At the r2SCAN level, orthorhombic Rh3Te2 (Cmcm, #63) shows a CIE L* of 78, a color coordinate a* of 2, a CIELAB b* (+ yellow, − blue) of -2 and a CIELAB chroma C* of 3.

At the r2SCAN level, LaPd4B (P6/mmm) shows a CIE L* of 80, a color coordinate a* of -2, a CIELAB b* (+ yellow, − blue) of 4 and a CIELAB chroma C* of 5.

According to r2SCAN, W3Ni2Ir2 (Cmmm) has a CIE L* of 83, a color coordinate a* of 0.00, a CIELAB b* (+ yellow, − blue) of 0.00 and a CIELAB chroma C* of 1.

According to r2SCAN, tetragonal Hf3Pd12Bi (P4/mmm, #123) has a CIE L* of 81, a color coordinate a* of -1, a CIELAB b* (+ yellow, − blue) of -3 and a CIELAB chroma C* of 3.

At the r2SCAN level, tetragonal La2MgPt3Ga4 (P-4m2, #115) shows a CIE L* of 77, a color coordinate a* of 3, a CIELAB b* (+ yellow, − blue) of 2 and a CIELAB chroma C* of 3.

At the r2SCAN level, tetragonal Hf2Pt2Cu2InAl (P-4m2, #115) shows a CIE L* of 72, a color coordinate a* of 7, a CIELAB b* (+ yellow, − blue) of 4 and a CIELAB chroma C* of 8.

At the r2SCAN level, ZrV2Al5 (I4/mmm) shows a CIE L* of 78, a color coordinate a* of 0.00, a CIELAB b* (+ yellow, − blue) of 2 and a CIELAB chroma C* of 2.

According to r2SCAN, Y2RhIrSi2 (Pmc21) has a CIE L* of 72, a color coordinate a* of -4, a CIELAB b* (+ yellow, − blue) of 1 and a CIELAB chroma C* of 4.